With r2SCAN, we obtain for Cu6Pt5Zn [Immm, no. 71] an a-axis lattice constant of 3.834 Å, a b of 7.267 Å and a unit-cell parameter c of 11.47 Å.
With r2SCAN, we obtain for germanium incorporated on the aluminum sublattice in AlPb2Zr5 [C2/c, no. 15] (on 1 of 4 sublattice sites) a substitutional energy of -0.96 eV.
Calculations on a neutral mercury-site vacancy (site 1 of 3) in ordered Hg0.375Zn0.625S0.75Se0.25 [P3m1, no. 156] (supercell size: 48 atoms, reference: pure elements) with LDA (remark: doubtful: it includes the strain energy of another functional's geometry) yield an energy of formation of 1.98 eV.
Calculations on bromine incorporated on the selenium sublattice in Ag2CdS2Se2Sn [C2, no. 5] (on 1 of 8 sublattice sites) with HSE06 yield a computed HOMO-LUMO gap of 0.000 eV.